{"compound": "m-hafnium dioxide", "system": "Hf self-interstitial, M_tot = 1 μ_B at q = +3, M_tot = 0 μ_B at q = +2", "method": "HISS", "remark": "such values missed their lab check", "relaxation energy (charge +3, from the geometry of charge +2) [eV]": 0.93, "Huang Rhys factor (charge +3, from the geometry of charge +2)": 29, "effective phonon energy (charge +3, along the +3/+2 configuration coordinate) [meV]": 25, "relaxation energy (charge +2, from the geometry of charge +3) [eV]": 0.80, "Huang Rhys factor (charge +2, from the geometry of charge +3)": 26, "effective phonon energy (charge +2, along the +3/+2 configuration coordinate) [meV]": 23}
{"compound": "beta-silicon nitride", "system": "Au-for-Si substitution, M_tot = 1 μ_B at q = 0, M_tot = 0 μ_B at q = -1", "method": "HSE06", "remark": "the spin is unsure; such values missed their lab check", "relaxation energy (charge 0, from the geometry of charge -1) [eV]": 0.58, "Huang Rhys factor (charge 0, from the geometry of charge -1)": 15, "effective phonon energy (charge 0, along the 0/-1 configuration coordinate) [meV]": 28, "relaxation energy (charge -1, from the geometry of charge 0) [eV]": 0.64, "Huang Rhys factor (charge -1, from the geometry of charge 0)": 16, "effective phonon energy (charge -1, along the 0/-1 configuration coordinate) [meV]": 31}